Computed values

Within DFT (r2SCAN), Rh/BP(001) is found to have an interface energy of 0.21 J/m².
Within DFT (r2SCAN), Lu3Si5/6H-SiC(000-1) is found to have an interface energy of 1.28 J/m².
Within r²SCAN+rVV10, F-43m BN(110) on top of R-3m Bi4Te3(10-11) is found to have a work of separation of 0.35 J/m², a shortest distance across of 2.41 Å and an interface dipole of 0.39 eV.
Within r²SCAN+rVV10, C2/c GdNbO4(010) on top of P42/mnm TiO2(100) is found to have a work of separation of 0.68 J/m², a shortest distance across of 1.92 Å and an interface dipole of -0.53 eV.
CaZrO3/BaTiO3 on KTaO3(001) was studied in a dielectric-dependent hybrid + spin-orbit coupling, where its hole barrier from the first layer into the second equals -0.817 eV, its calculated first layer's gap equals 6.178 eV and its calculated second layer's gap equals 3.197 eV.
Within r²SCAN+rVV10, Bi(0001) on Ta-ended TaN(10−12) (tungsten carbide structure) is found to have a work of separation of 2.18 J/m², a work of adhesion (at most twice the metal's surface energy) of 0.62 J/m², a contact angle of 0 degrees and a spacing of 1.92 Å.
Within DFT (r2SCAN), crystalline Zr in contact with a-HfO2, with 4.5 O/nm² at the interface (remark: a learned potential made the glass) is found to have a work function of the parted electrode of 3.793 eV and a unrelaxed work of separation of 3.485 J/m².
Within DFT (r2SCAN), crystalline Hf3Mo in contact with a-Al2O3, with 7 O/nm² at the interface (remark: a learned potential made the glass) is found to have a work function of the parted electrode of 3.987 eV and a unrelaxed work of separation of 3.197 J/m².
I-42m Cu2CdGeSe4(001) on top of C2/c Li3TaO4(001) was studied in r²SCAN+rVV10, where its work of separation equals 0.59 J/m², its shortest distance across equals 1.96 Å and its interface dipole equals 0.20 eV.
Within r²SCAN+rVV10, Pnma PtSi(101) on top of C2/c SrAl4O7(110) is found to have a shortest distance across of 1.67 Å and an interface dipole of 1.22 eV.
amorphous SiO2/largely crystalline HfO2 with an oxide layer of 75% Al and 25% Sn was studied in DFT (r2SCAN) (remark: a learned potential made the glass), where its threshold shift equals -0.050 V, its added thickness equals 2.180 Å and its energy per cation from its crystalline oxide equals 0.542 eV.
Within r²SCAN+rVV10, I4/mmm Ca4Bi2O(001) on top of Pn-3m SiC2N4(100) is found to have a work of separation of 1.07 J/m², a shortest distance across of 2.38 Å and an interface dipole of -2.14 eV.
Pm-3m BaNbO3(100) on top of P-6m2 MoP(10-11) was studied in r²SCAN+rVV10, where its work of separation equals 2.43 J/m², its shortest distance across equals 2.11 Å and its contact potential equals -1.93 eV.
Pd(111) on W-ended W2B(001) (CuAl2 structure) was studied in r²SCAN+rVV10 (remark: this method failed its lab check), where its work of separation equals 5.67 J/m², its work of adhesion (at most twice the metal's surface energy) equals 3.78 J/m² and its contact angle equals 0 degrees.
a ZnS1−xTex (x = 0.25)/ZnS1−xSex (x = 0.875) heterostructure, (001) orientation, at the in-plane lattice constant of Hg0.25Zn0.75S was studied in HSE06 + spin-orbit coupling, where its electron barrier from the first layer into the second equals -0.117 eV, its hole barrier from the first layer into the second equals 0.217 eV, its calculated first layer's gap equals 2.310 eV and its calculated second layer's gap equals 2.410 eV.
Within r²SCAN with HSE06 band edges, RuO2 on AlGaN2(10-10) (remark: this method failed its lab check) is found to have an electron barrier of 2.41 eV and a hole barrier of 1.77 eV.
a β-Ga2O3/β-AlInxGa1−xO3 (x = 0.5) heterostructure, (−201) orientation, at the in-plane lattice constant of β-AlIn0.5Ga0.5O3 was studied in a dielectric-dependent hybrid + spin-orbit coupling (remark: this method failed a lab check: barrier for holes), where its hole barrier from the first layer into the second equals -0.136 eV.
R-3m Bi(01-15) on top of P4/nmm BaHBr(001) was studied in r²SCAN+rVV10 (remark: this method failed a lab check: work of separation), where its work of separation equals 0.24 J/m².
I4/mcm Pt3Ge(101) on top of Pnma Sr2Sn(100) was studied in r²SCAN+rVV10, where its shortest distance across equals 2.87 Å and its interface dipole equals 3.00 eV.
Within r²SCAN+rVV10 with HSE06 band edges, Cmc21 Rb2S3(110) on Fm-3m CaF2(111) is found to have a valence offset (film less substrate) of 5.29 eV and a conduction offset (film less substrate) of -1.81 eV.
R-3m KPrO2(0001) on Pmn21 Cu2MgSiSe4(110) was studied in r²SCAN+rVV10 with HSE06 band edges (remark: 4f levels left out), where its valence offset (film less substrate) equals 1.51 eV and its conduction offset (film less substrate) equals 4.42 eV.
monolayer SnSe2 on Hf(0001) was studied in r²SCAN+rVV10 (remark: the sheet didn't stay whole), where its unrelaxed work of separation equals 6.664 J/m², its spacing equals 1.915 Å, its work function of the contact equals 4.572 eV and its change of vacuum level on adding the sheet equals 1.179 eV.
Ta3Pb in contact with a-Al2O3 was studied in DFT (r2SCAN) (remark: a learned potential made the glass; this method failed a lab check: effective work function on HfO₂), where its effective work function equals 4.307 eV.
Within r²SCAN+rVV10, Fm-3m BaF2(110) on Im-3m Fe(110) (remark: this method missed its lab check) is found to have an electronic permittivity of the film along the normal of 2.30.